{"formula": "TaAs(001) (I4₁md)/HfZrO₄(101) (P1̄) [baddeleyite (-101)]", "xc": "r2SCAN+rVV10", "shortest distance across [Å]": 1.99, "interface dipole [eV]": 1.40}
{"formula": "P63/mmc NiSb(10-10) on Pna21 ZnGeN2(010)", "xc": "r2SCAN+rVV10", "shortest distance across [Å]": 2.11, "interface dipole [eV]": -0.371}
{"formula": "R3m NiS(10-11) on P42/mnm MgF2(100)", "xc": "r2SCAN+rVV10", "shortest distance across [Å]": 2.17, "interface dipole [eV]": 0.321}
{"formula": "HoTl(110) (Pm3̄m)/Ba₂HfS₄(001) (I4/mmm)", "xc": "r2SCAN+rVV10", "shortest distance across [Å]": 2.59, "interface dipole [eV]": 1.51}
{"formula": "VN(100) (Fm3̄m)/MgAl₂C₂(101̄1) (P3̄m1), fit 3", "xc": "r2SCAN+rVV10", "shortest distance across [Å]": 1.92, "interface dipole [eV]": 0.280}
{"formula": "P63/mmc AuSn(0001) on R-3m Ca2PI(0001)", "xc": "r2SCAN+rVV10", "shortest distance across [Å]": 2.60, "interface dipole [eV]": 1.02}
{"formula": "WC(101̄0) (P6̄m2)/ZrO₂(001) (P4₂/nmc)", "xc": "r2SCAN+rVV10", "shortest distance across [Å]": 1.42, "interface dipole [eV]": 0.470}
{"formula": "YB₄(110) (P4/mbm)/CaF₂(111) (Fm3̄m)", "xc": "r2SCAN+rVV10", "shortest distance across [Å]": 1.49, "interface dipole [eV]": 1.78}